First-principles data

Formula & Symmetry & System & Method & Remark & Result & measured \\
\hline
ordered In$_{0.5}$Ga$_{0.5}$Se & - & two-dimensional structure, -1.5% biaxial strain in its plane & DFT (PBEsol) & - & electron band mass 0.16 m_e & - \\
IrRu$_{3}$ & Pm-3m & - & DFT (PBEsol) & - & ΔH$_{f}$ 0.02 eV/atom & - \\
WCrCN & I-4m2 & at 6 GPa & DFT (r2SCAN) & - & mean density of states in a window of roughly ±0.2 eV centred on E$_{F}$ 0.476 states/eV per atom; spin polarization P close to the Fermi level 14.33 %; maximum spin magnetic moment on a single atom 2.616 μB & - \\
BiVS$_{4}$ & P-6m2 & +2.4% uniaxial strain along [1-100] & PBE+D3(BJ) & - & average transverse strain -1.077 % & - \\
Au$_{2}$PdInSn$_{4}$ & P2/m & -0.75% biaxial strain in the (001) plane & DFT (r2SCAN) & - & maximum first-shell Pd–neighbour separation r$_{max}$ 2.774 Å; ε$_{zz}$ (z normal to the (001) plane) 1.016 % & - \\
AlNbO4 & P-4m2 & - & DFT (PBEsol) & doubtful & hole effective mass (harmonic mean over directions) 1.027 m_e & - \\
Sc$_{2}$SeTe$_{2}$ & R-3m & - & LDA (VWN) & - & calculated energy gap 0.00 eV & - \\
Ru2IrNiSi8 & P2/m & - & DFT (r2SCAN) & - & average distance from the Ir site to its 8 nearest neighbors 2.457 Å & - \\
zinc-blende GaSb & F-43m & -1% biaxial strain in the (001) plane & DFT (PBEsol) & - & calculated density 5.634 g/cm³; mean NN distance 2.637 Å; shortest Sb–neighbor distance in the first coordination shell 2.637 Å; maximum first-shell Sb–neighbour separation r$_{max}$ 2.637 Å; ε$_{zz}$ (z normal to the (001) plane) 0.916 % & unstrained GaSb (cubic, F-43m): density 5.613 g/cm³ (298 K) \\
SnSb2Te4 & - & sheet, +1% biaxial strain in its plane & HSE06@PBE & - & calculated energy gap 0.74 eV & - \\
In3P2As & Cc & +0.5% uniaxial strain along [001] & DFT (PBEsol) & - & energy difference ΔE with respect to the unstrained lattice 0.143 meV/atom; applied uniaxial stress (σ > 0 for tension) 0.410 GPa & - \\
Pb2ZrHfO6 & Fm-3m & - & DFT (PBE) & - & electron band mass 0.26 m_e & - \\
Lu$_{2}$FeC$_{4}$ & Ibam & - & DFT (PBE) & - & cell volume per atom 12.2 Å3/atom & - \\
α-TiO & - & - & WC & - & mean density of states in a window of roughly ±0.2 eV centred on E$_{F}$ 0.387 states/eV per atom & - \\
MoP & P6$_{3}$/mmc & started as P63/mmc & TPSS & - & mean density of states in a window of roughly ±0.4 eV centred on E$_{F}$ 0.409 states/eV per atom & - \\
Mg$_{3}$ScAg$_{4}$ & Im-3m & - & DFT (PBE) & - & cell volume per atom 19.1 Å3/atom & - \\